Mn_3 cluster supported on a WSe₂ monolayer, lowest heaped or upright form by r²SCAN+rVV10 (remark: the heaped form may be barely stable, or a saddle) → min. d(Mn–Mn), intracluster 2.57 angstrom, shortest adsorbate–Se(surface) distance 2.46 angstrom, total Bader charge of the cluster 1.03 e, cluster-projected net spin moment, Hirshfeld scheme 3.4 μB, E_adh, frozen free-cluster reference (positive = bound) 1.81 eV
an O vacancy in a stack of monoclinic HfO2(010) between Mo(110) electrodes, 4.0 Å from the electrode's outer plane at interface 1, in the monoclinic HfO2, at a site bonded to 4 Hf, 9.4×10¹³ per cm² by HSE06 (remark: one site in one model; only its sign was checked against measurements) → electron barrier shift (positive for an increase in effective work function) 0.01 eV
Mg-substituted polar orthorhombic HfO₂ with Mg on 3.12% of cation sites and 1.56% of the O sites vacant to compensate it, (001) film at +1% biaxial strain, one quasi-random Hf31MgO63 cell by GGA-PBEsol (remark: not checked against measurements) → mean static dielectric constant at fixed strain 23.1, out-of-plane static relative permittivity of the film, strain-clamped 23.4, ⟨ε_∞⟩ 5.05, static dielectric constant for E ∥ a (long axis), clamped cell 20.4, clamped static relative permittivity along b 25.5, ε_33^S (static, polar axis c) 23.4
Si-Cl bond scission by HF in the halogen-etched Si model cluster SiH(SiH₃)₂-Cl in water, 3 further explicit waters, etchant at 1 mol/L, associative path by ωB97M-V/C-PCM//B3LYP-D4 (remark: this method missed its lab check; the change with temperature is unreliable) → log10 of the per-bond transition state theory rate in s⁻¹ at 80 °C in 1 M etchant 6.0
β-Si₃N₄(0001) terminated with 6.0 NH₂ and 6.0 NH groups per nm², reaction N-H* + SiH(NMe2)3 → N-SiH(NMe2)2* + HNMe2 (first ligand exchange), 1.50 nm² cell by transition-state theory on HSE06-D3(BJ)//r²SCAN+rVV10 (remark: r2SCAN+rVV10 missed its lab check on barriers) → log₁₀ of the first-order rate constant for reaction from the adsorbed state, in s⁻¹, at 100 °C -6.3, log₁₀ of the first-order rate constant for reaction from the adsorbed state, in s⁻¹, at 200 °C -2.3, log₁₀ of the first-order rate constant for reaction from the adsorbed state, in s⁻¹, at 300 °C 0.3, log₁₀ of the first-order rate constant for reaction from the adsorbed state, in s⁻¹, at 400 °C 2.1
CH₂OH* → HCHO* + H* on the Si-terminated Mo₅Si₃(110) surface by rev-vdW-DF2 (remark: not checked against measurements) → reaction energy relative to isolated adsorbed species, without coadsorbate interactions -0.99 eV
C–H bond scission in C5H6* to give C5H5* and H* on Mo(110) by r²SCAN+rVV10//rev-vdW-DF2 (remark: the same calculation in rev-vdW-DF2 missed its lab check) → forward barrier E_a,fwd, referenced to the adsorbed reactant 0.25 eV, E_a,app (from the gas-phase reactant) -2.56 eV
bare amorphous InGaZnO₄ substrate, Cl atom (bonded to Si, and to Zn of the surface) of intact adsorbed SiH2Cl2, coverage 0.86 per nm² by PBEsol ΔSCF on r²SCAN+rVV10 geometries (remark: not checked against measurements; one small patch, and a learned potential made the glass; at best metastable, as a reacted form is lower) → chemical shift ΔE_b of the chlorine 2p3/2 binding energy relative to chlorine bonded to silicon in SiH₂Cl₂ vapour 0.22 eV
amorphous HfO₂ surface bearing 6.7 OH groups per nm², reaction O-H* + Hf(MeCp)2Me2 → O-Hf(MeCp)2Me* + CH4 (Hf(MeCp)2Me2 = dimethylbis(methylcyclopentadienyl)hafnium) at a full inhibitor layer of (dimethylamino)trimethylsilane (bound by SiMe3(NMe2) + H* → SiC3H9* + C2H7N; 2.5 per nm²), less one molecule per cell,, 1.19 nm² cell, gas at 10 Pa by transition-state theory on r²SCAN+rVV10 (remark: not checked against measurements; one patch of a glass that a learned potential made; with estimated vibrations) → Arrhenius activation energy for reaction from the adsorbed state (250 °C) 1.36 eV, lg(A/s⁻¹) for the forward reaction of the adsorbed reactant, T = 250 °C 11.6, log k (base 10, k in s⁻¹) for the surface reaction from the adsorbed state at 250 °C -1.5, log10 of the fraction of impinging molecules that react at 250 °C -10.8
α-cristobalite SiO₂(101) terminated by 4.9 non-geminal single silanol groups per nm², reaction O-H* + HfCp(NMe2)3 → O-Hf(NMe2)3* + CpH (first ligand exchange), 1.63 nm² cell by HSE06-D3(BJ)//r²SCAN+rVV10 (remark: r2SCAN+rVV10 missed its lab check on barriers; a higher saddle may lie on the way; other bonds change too) → reverse barrier from the adsorbed products 1.34 eV
trisilylamine adsorbed on hydroxylated rutile SnO2(110), with 4.7 terminal OH and 4.7 bridging OH per nm², coverage 0.78 per nm², reacted: split into Si3NH7 (on O) and H2 (unbound), 2 Si-H bonds opened and 1 H-H bond formed by RPBE-D3//r²SCAN+rVV10 (remark: not checked against measurements; electrons probably enter the slab's conduction band, so it's sensitive to the cell and method; depends on the slab's thickness; other products may be lower) → reactive adsorption energy E_ads vs. gas-phase adsorbate (more negative = stronger binding) -2.03 eV
dissociative electron ionisation of an isolated NbH₅ molecule giving neutral NbH₄, H⁺ and 2 outgoing electrons by r²SCAN-D4//ωB97X-D3(BJ) (remark: not checked against measurements) → 0 K thermochemical threshold energy 16.00 eV
individual Ru atom on an uncovered MgO(100) substrate, unreacted with the surface by rev-vdW-DF2 (remark: the same calculation in r2SCAN+rVV10 missed its lab check) → E_bind vs. free atom (> 0 if bound) 1.44 eV
a single W adatom on one layer of pseudomorphic Ti on Ta(110) by GGA-PBEsol (remark: the added element's arrangement is assumed) → shortest adatom–Ti bond length at the global-minimum site 2.35 angstrom, adatom height at the lowest-energy site, relative to the outermost atom of the clean surface 1.24 angstrom, Bader charge at the preferred adsorption site -1.18 e, adatom spin moment magnitude (Hirshfeld) at the preferred adsorption site 0.02 μB
electron-impact ion-pair formation from gas-phase Ru(C₂H₄)(CO)₂ producing Ru(CO)₂⁻ and C₂H₄⁺ by CCSD(T)//ωB97X-D3(BJ) (remark: not checked against measurements) → 0 K thermochemical threshold energy 10.67 eV
clean Cu(111), ordered monolayer of the phosphonic acid C12H27O3P (R-PO(OH)2 → RPO3H* + ½ H2, R = dodecyl) by r²SCAN+rVV10 on rev-vdW-DF2 geometries (remark: not checked against measurements; a small difference, which magnifies errors) → differential reaction energy per molecule from 3.64 to 4.55 molecules/nm² (negative = favorable) -2.4 eV, differential reaction energy per molecule from 4.55 to 5.21 molecules/nm² (negative = favorable) -2.7 eV